Computed values

HfRu(110) (Pm-3m) on top of Sc2Se3(001) (Fddd) | r2SCAN+rVV10 | shortest distance across 2.63 Å | interface dipole 0.15 eV
Pm-3m SrTl(110) on Pbcn Rh2O3(001) | r2SCAN+rVV10 | shortest distance across 2.23 Å | interface dipole -2.71 eV
crystalline Cu3Ti on amorphous HfO2 | r2SCAN with HSE06 band edges (remark: a learned potential made the glass; doubtful) | hole barrier 3.982 eV
Al2O3(100) (C2/m) on top of BaMoO4(001) (I4_1/a) | r2SCAN+rVV10 | work of separation 0.86 J/m² | shortest distance across 2.02 Å | interface dipole 0.78 eV
LaAlO3(110) (Pm-3m) on top of CuAlSe2(110) (I-42d) | r2SCAN+rVV10 | work of separation 1.60 J/m² | shortest distance across 1.77 Å | interface dipole -1.87 eV
NbO–β-Ga2O3(100) interface | r2SCAN with HSE06 band edges (remark: this method failed its lab check) | electron barrier 0.47 eV | hole barrier 3.72 eV
monolayer ZrSe3 on Mg(0001) | r2SCAN+rVV10 with HSE06 band edges (remark: the sheet didn't stay whole; this method failed a lab check: a barrier's change between two contacts, against spectra) | electron barrier 0.148 eV | hole barrier 1.076 eV
SiC2N4(111) (Pn-3m) contacted by CuAu3(111) (Pm-3m) | r2SCAN+rVV10 with HSE06 band edges (remark: this method failed a lab check: a barrier's change between two metals on one substrate) | electron barrier 3.63 eV | hole barrier 1.93 eV
I41/amd Sn(101) on Ia-3 Dy2O3(110) | r2SCAN+rVV10 (remark: this method failed a lab check: work of separation) | work of separation 0.91 J/m²
Fm-3m LaBi(100) on Im-3m Fe(100) | r2SCAN+rVV10 | work of separation 1.53 J/m² | shortest distance across 2.71 Å | contact potential -0.06 eV
S substituting for N at the Pt(001)/GaN(0001) interface, 1.42 × 10¹⁴ atoms per square centimeter | HSE06 (remark: the cell has a built-in field; a lone dopant may differ; an idealized interface; the same calculation in r2SCAN failed its lab check on Si and Ge) | electron barrier 1.81 eV | hole barrier 1.39 eV
CdSiAs2(110) (I-42d) on top of CuBr(110) (F-43m) | r2SCAN+rVV10 | work of separation 0.76 J/m² | shortest distance across 2.28 Å | interface dipole -0.20 eV
YSi2(10-11) (P6/mmm) on top of YH2(111) (Fm-3m) | r2SCAN+rVV10 | work of separation 1.40 J/m² | shortest distance across 2.11 Å | contact potential 1.17 eV
I4/mmm TiH2(101) on Pbam PbZrO3(100) | r2SCAN+rVV10 (remark: this method failed a lab check: work of separation) | work of separation 0.78 J/m²
Ba3TiS5(001) (I4/mcm)/AgAlSe2(101) (I-42d) | r2SCAN+rVV10 with HSE06 band edges | valence offset (film less substrate) 0.51 eV | conduction offset (film less substrate) 0.40 eV
K–InP(110) interface | r²SCAN | interface energy -0.09 J/m²